Calculated properties

O9 Rb1 S2 V1 (P212121) by DFT (r2SCAN) -> effective mass of electrons 2.70 m₀
Au2 Br1 Cs3 (P4/mmm) by r2SCAN shifted to the HSE06 gap -> calculated offset of the absorption onset above the band gap 0.59 eV, E_onset (direct absorption, α = 10/μm) 2.81 eV, direct absorption coefficient at 589 nm 0.00 per μm, photovoltaic efficiency limit of a 0.5 μm film from direct optical transitions 7.7 %